Calculated properties

## nickel substituted for silicon at the (113) twin boundary in C54-structured TiSi2, most stable solute position, coverage one atom per 0.72 nm², lattice setting a ≤ b ≤ c
r²SCAN results
shortest Ni-Si distance from the solute: 2.23 angstrom
shortest Ni-Ti distance from the solute: 2.61 angstrom
Bader charge of the nickel solute: -1.03 e
V_Voronoi of the Ni solute: 11.5 Å^3